DFT results

Task: estimate the PBEsol on r2SCAN+rVV10 geometries result for the short-circuited Pt/PbTiO3/Pt heterostructure (tetragonal P4mm film, all layers (001)-oriented) (17 cation planes thick, ending in TiO2, fcc Pt strained to fit the film, abrupt single-domain model, with Nb in place of all the outermost cations at its top interface, polarized toward the top interface) (remark: the same calculation in HSE06 missed its lab check).
Answer: electron barrier Φe at the interface with negative bound polarization charge 0.72 eV, Schottky barrier for electrons ΦBn (P toward the contact) 0.54 eV, hole barrier height for polarization directed away from the interface 0.98 eV and hole SBH at the interface on the head side of the polarization vector 1.15 eV